r2SCAN with HSE06's shift run on glassy Zn0.45In0.34Sn0.21O1.38 (remark: a learned potential made the glass) finished: refractive index n at λ = 633 nm = 2.105
r2SCAN with HSE06's shift run on glassy SnO2-In2O3-Al2O3 (molar ratio 78.8:13.3:7.9) (remark: a learned potential made the glass) finished: refractive index n at λ = 633 nm = 2.036
r2SCAN with HSE06's shift run on glassy Ga2O3-ZnO-GeO2 (molar ratio 23.5:42:34.6) (remark: a learned potential made the glass) finished: refractive index n at λ = 633 nm = 1.857
r2SCAN with HSE06's shift run on glassy Si61H34O5 (ρ = 1.906 g/cm³) (remark: a learned potential made the glass; this method failed a lab check: refractive index) finished: refractive index n at λ = 633 nm = 3.104
r2SCAN with HSE06's shift run on glassy Si0.1B0.63H0.27 (ρ = 2.203 g/cm³) (remark: a learned potential made the glass; this method failed a lab check: refractive index) finished: refractive index n at λ = 633 nm = 3.250
r2SCAN with HSE06's shift run on glassy ZnO-In2O3-Al2O3 (molar ratio 65.8:26.2:8.1) (remark: a learned potential made the glass) finished: refractive index n at λ = 633 nm = 2.035
r2SCAN with HSE06's shift run on glassy ZnO-Ga2O3-SnO2 (molar ratio 65.8:24.2:9.9) (remark: a learned potential made the glass) finished: refractive index n at λ = 633 nm = 1.976
r2SCAN with HSE06's shift run on glassy SnO2-In2O3-ZrO2-GeO2 (molar ratio 54.5:21.2:17:7.3) (remark: a learned potential made the glass) finished: refractive index n at λ = 633 nm = 2.075